DFT results

Crystal  Symmetry  Functional  Remark  Result
ThBeGe  P63/mmc  GGA-PBEsol  -  intrinsic (phonon-limited) resistivity along the easy transport direction at 300 K 10.75 μΩ-cm; resistivity anisotropy ρ_max/ρ_min 1.34; phonon-limited electrical resistivity at 77 K from the Ziman formula 1.54 μΩ-cm; phonon-limited temperature coefficient of resistivity α (300 K) 0.39 % per K; τ_Drude(300 K) 44.7 fs; plasma frequency (PBEsol) 3.05 eV
LiCrF6  R-3  r²SCAN+U  the magnetic order is undecided  magnetic moment per atom 0.12 μB/atom